DFT results

[HSE06] polar orthorhombic HfO2 in Pca21, point defect Sc_Hf, charge 0, spin 1/2, about C1 symmetry, nucleus: O with 3 Hf at 2.04 to 2.16 Å, 2.74 Å from the atom with the most spin (remark: a lower, rearranged state exists; the electron may be partly the host's own): isotropic part of the ¹⁷O hyperfine tensor = -5.29 MHz, ¹⁷O anisotropic hfi parameter (A∥ − a)/2 = -4.77 MHz, ¹⁷O quadrupole coupling constant = 2.38 MHz, asymmetry parameter of the electric-field-gradient (EFG) tensor = 0.68, spin-up minus spin-down electron count in the atom's Voronoi cell = 0.025 electrons, l = 0 projected spin population in the atom's PAW sphere = 0.001 electrons